Computed values

r²SCAN+rVV10 run on wurtzite ZnO(10-10) fluorinated to 11.9 F/nm², surface Zn atom (bonded to 2 F and O, and to F of the adsorbate; 1.1 Å below the adsorbate-free surface's top heavy atom) beside reacted F2 (split into 2 × F (on Zn)), coverage 0.75 per nm² (remark: the surface is metastable, as it has a lower form; other products may be lower) finished: smallest bonded Zn–F distance = 1.87 Å, maximum Zn–F bond length = 1.93 Å, bond distance R(Zn–O) = 1.92 Å, Zn–F bond length to the adsorbate = 2.00 Å